{"compound": "pilsenite (Bi4Te3)", "space_group": "R-3m, #166", "method": "AM05", "theoretical HOMO-LUMO energy gap ΔEHL [eV]": 0.092}
{"compound": "Cu2SiTe3", "space_group": "Fdd2, #43", "system": "antimony dopant on a silicon site, sublattice concentration 1/4", "method": "DFT-LDA", "theoretical HOMO-LUMO energy gap ΔEHL [eV]": 0.000}